Calculated properties

We ran r2SCAN+rVV10 on SiMe3(NMe2) adsorbed on hydroxylated tetragonal SrTiO3(001), SrO-ended, with 3.3 OH that bridge two Sr and 3.3 lattice OH per nm² (adsorbed without dissociation, 0.83/nm²) (remark: the real surface's reconstruction is left out; the surface is metastable, as it has a lower form; a bond of the surface opens) and found that its shortest bond from adsorbate N to surface Sr is 2.85 Å, its largest change in Si-N bond length on adsorption is 0.039 Å and its largest change in C-N bond length on adsorption is 0.023 Å.